Sr2ScCuO6 (Fm-3m) / r2SCAN / formation energy per atom -2.32 eV per atom
Ba3P2O2Se6 (P-3m1) / MACE-MPA-0 (machine-learned potential) / formation energy per atom -1.54 eV per atom
Mg3Au2In3Ge (Cm) / r2SCAN (remark: doubtful: it includes the strain energy of another functional's geometry) / formation energy per atom -0.26 eV per atom
Zr2WCr2Mo (C2/m) / TM / formation energy per atom -0.03 eV per atom
FePbO3 (R-3) / HSE06 (remark: doubtful: it includes the strain energy of another functional's geometry) / formation energy per atom -1.10 eV per atom
BaCa2MgSe4 (Cmcm) / MS1 (remark: doubtful: it includes the strain energy of another functional's geometry) / formation energy per atom -1.93 eV per atom
K2TiBr4I2 (C2/m) / PBEsol / formation energy per atom -1.49 eV per atom
ThCr2Si2-type BaRh2As2 (I4/mmm) / r2SCAN / formation energy per atom -0.94 eV per atom
Fe2Co3Ni2 (C2/m) / r2SCAN / formation energy per atom -0.05 eV per atom
Ti8In (I4/mmm) / PBEsol / formation energy per atom -0.06 eV per atom
Sc6Zn6Sn2Si (C2/m) / PET-OMat-S (machine-learned potential) / formation energy per atom -0.44 eV per atom
Zn2SiGeP3Sb (P1) / HSE06 / formation energy per atom -0.22 eV per atom